Computed values

In the lab, NaNbO3 (Pbcm) shows a band gap of 3.4 eV (photoconductivity). When N-phase NaNbO3 is calculated with HSE06@PBE, the theoretical energy band gap is 4.63 eV. We ran PBEsol on an Al dopant on an In site (Al_In) in orthorhombic scandium indium nitride Sc3InN4 in Pmmm, #47 (on 1 of 4 sublattice sites) and found that its energy of substitution is -2.59 eV. When orthorhombic Al2PAs (1 0 0) in Pmn21, #31 (7.9 Å thick layer) is calculated with PBEsol, the average nearest-neighbor distance ⟨dNN⟩ is 2.367 Å, the separation of the film's two opposite outermost atomic planes is 6.517 Å and the smallest interatomic separation is 2.331 Å. When monoclinic indium gallium phosphide InGaP2 in Cm, #8 is calculated with GFN1-xTB (tight binding), the average volume per atom is 24.0 Å³ per atom.